compound	symmetry	case	theory	result
Ti<sub>2</sub>V<sub>4</sub>MoWGe<sub>4</sub>	Cm, No. 8	-	HISS+SOC	density of states within about 0.4 eV of the Fermi energy 0.339 states/eV per atom
InH3	R-3c	at 10 GPa	DFT-PBEsol	mean atomic volume 9 Å3/atom
Ti<sub>5</sub>Co<sub>6</sub>Cu	Immm, No. 71	+3% [001] uniaxial strain	vdW-DF-C09	density of states within about 0.4 eV of the Fermi energy 0.942 states/eV per atom
Sc4RuCo	I422	-	DFT-r2SCAN	mean atomic volume 19 Å3/atom
C4H12F4O2S2Pb2	P-1	at 4.5 GPa	rVV10	calculated energy band gap 3.6 eV
RhCo<sub>6</sub>Pt	P-6m2, No. 187	-	PBEsol+SOC	density of states within about 0.2 eV of the Fermi energy 0.832 states/eV per atom; largest local magnetic moment (spin contribution) 1.720 μB; maximum absolute local orbital moment 0.080 μB
LiNaBi<sub>2</sub>Se<sub>4</sub>	P2/m, No. 10	-	PET-OMat-S (machine-learned potential)	E<sub>f</sub> -0.7 eV atom⁻¹
β-Nb2C	P-31m	-1% uniaxial strain along [11-20]	DFT-PBEsol	density of states within about 0.2 eV of the Fermi energy 0.438 states/eV per atom; energy relative to the unstrained structure 1.531 meV/atom; σ<sub>uniaxial</sub> (tensile > 0) -3.291 GPa